Calculated properties

When RbBr3 (space group C2/m) is calculated with r2SCAN+rVV10, the volume is 36 Å³ per atom. We ran r2SCAN+rVV10 on CdIn2I4 (space group P21) and found that its density is 5.07 g/cm³, its energy above competing phases is 40 meV/atom and its cohesive energy is 2.34 eV/atom. We ran HSE06 on MgZnSn2O6 (magnesium zinc tin oxide) (space group R3, No. 146) and found that its calculated band gap is 3.9 eV. We ran r2SCAN+rVV10 on Na2Li2BaP2 (space group R-3m) and found that its volume is 22 Å³ per atom. When LaYS2 (lanthanum yttrium sulfide) (space group R-3m, No. 166) is calculated with r2SCAN, the energy of formation is -2.4 eV per atom. We ran r2SCAN on CaMg2GaN3 (calcium magnesium gallium nitride) (space group R3m, No. 160) and found that its energy of formation is -0.8 eV per atom. When K2Na2ZnSb2 (potassium sodium zinc antimonide) (space group R-3m, No. 166) is calculated with r2SCAN+rVV10, the volume is 36 Å³ per atom. We ran r2SCAN on AcNi2As2 (space group I4/mmm) and found that its volume is 19 Å³ per atom. When LuBiTe (space group P4/nmm) is calculated with rev-vdW-DF2, the volume is 29 Å³ per atom. We ran r2SCAN on MgZnB2O5 (space group P-1, No. 2) and found that its net moment is 0.0 μB per atom. When LiBeB3N4 (space group P63/mmc, No. 194) is calculated with r2SCAN+rVV10, the energy of formation is -1.2 eV per atom. We ran r2SCAN on NaLiRa2F6 (sodium lithium radium fluoride) (space group P4/mmm, No. 123) and found that its net moment is 0.0 μB per atom. We ran HSE06 on RbHg2TaF8 (rubidium mercury tantalum fluoride) (space group P-31c, No. 163) and found that its electronic permittivity is 2.04, its lowest optical vibration at Γ is -10 cm⁻¹ and its highest vibration at Γ, with the longitudinal shift is 689 cm⁻¹. When SnBr2 (tin bromide) (space group Pnma, No. 62) is calculated with r2SCAN+rVV10, averaged at 300 K, the mean hole mass is 1.363 mₑ. We ran r2SCAN on thenardite (Na2SO4) (space group Fddd) and found that its electronic permittivity is 2.19, its lowest optical vibration is 86 cm⁻¹, its highest vibration at Γ, with the longitudinal shift is 1201 cm⁻¹ and its polar coupling factor 1/ε∞ − 1/ε0 is 0.268. When CaMg2Pt (space group Cmcm) is calculated with r2SCAN, the energy of formation is -0.7 eV per atom.